Crystal  Symmetry  Case  Method  Result
ZrAl3-type Pd3In  -  uniaxially strained by +0.5% along [001]  PBEsol  energy relative to the unstrained structure 0.072 meV per atom; stress along the uniaxial loading direction (positive for tension) 0.342 GPa
wolframite InTaO4  P2/c, #13  +0.75% shear deformation between [100] and [010]  AM05  energy relative to the unstrained structure 0.149 meV per atom; τ 0.515 GPa